Ca3ReH7 [P63/mmc] / DFT (PBEsol) (remark: doubtful) / harmonic average of the effective mass of holes over crystal directions 1.923 m_e
F4 Na1 Sc1 [R-3m], uniaxially strained by +0.8% along [0001] / GLLB-SC (remark: doubtful) / harmonic average of the effective mass of holes over crystal directions 2.916 m_e
ordered AlP0.5As0.5 [R3m] / DFT (PBE) / harmonic average of the effective mass of holes over crystal directions 0.277 m_e / modulus of rigidity (Hill average) 43.33 GPa / Young's modulus (Voigt–Reuss–Hill average) 108.9 GPa / stiffness matrix element C11 140.4 GPa / stiffness matrix element C12 46.05 GPa
La4 O9 Y2 [C2/m], (001) plane strained biaxially by -2.25%, remaining dimensions unchanged / DFT (r2SCAN) / harmonic average of the effective mass of holes over crystal directions 1.616 m_e / E(ε) − E(0) 16.84 meV atom⁻¹ / avg. in-plane stress (+ = tension) -7.822 GPa
O3 Sb2 [P-3m1] / DFT (r2SCAN) / harmonic average of the effective mass of holes over crystal directions 0.799 m_e
ordered ScAl0.5Ga0.5O3 [Cm], under biaxial strain of +2.4% in the (010) plane / DFT (PBE) (remark: doubtful) / harmonic average of the effective mass of holes over crystal directions 3.053 m_e
Ge1 S6 Si1 Sn1 [Cc], at 1 GPa / DFT-LDA (remark: doubtful) / harmonic average of the effective mass of holes over crystal directions 0.847 m_e
Na2 O3 Se1 [P321], (0001) plane strained biaxially by +2.25%, remaining dimensions unchanged / DFT (PBEsol) / harmonic average of the effective mass of holes over crystal directions 6.668 m_e / E(ε) − E(0) 4.250 meV atom⁻¹ / avg. in-plane stress (+ = tension) 2.289 GPa
PbSb2O6 [P-31m] / DFT (PBEsol) / harmonic average of the effective mass of holes over crystal directions 0.674 m_e
Cd2 H2 O5 Si1 [Imm2], using the H2Zn2SiO5 cell parameters / DFT (r2SCAN) / harmonic average of the effective mass of holes over crystal directions 2.123 m_e
ordered PbHf0.5Ti0.5O3 [Pmm2], (001) plane strained biaxially by +1.6%, remaining dimensions unchanged / PBE+U (remark: doubtful) / harmonic average of the effective mass of holes over crystal directions 0.611 m_e
ordered Ge0.125Si0.875C [R3m] / GFN1-xTB (tight binding) / harmonic average of the effective mass of holes over crystal directions 0.883 m_e
HfTi3Se8 [Cm] / GFN1-xTB (tight binding) (remark: doubtful: the gap is so narrow that the bands may be inverted) / harmonic average of the effective mass of holes over crystal directions 0.237 m_e
ordered ZnGe0.25Si0.75N2 [P-4], (110) plane strained biaxially by +1.6%, remaining dimensions unchanged / DFT (r2SCAN) (remark: doubtful) / harmonic average of the effective mass of holes over crystal directions 1.370 m_e
theta-Al2O3 [C2/m], at 10 GPa / DFT (PBEsol) / harmonic average of the effective mass of holes over crystal directions 3.476 m_e
C1 F1 K1 O3 Sr1 [P-6m2], uniaxially strained by +3% along [0001] / DFT-LDA (remark: doubtful) / harmonic average of the effective mass of holes over crystal directions 1.587 m_e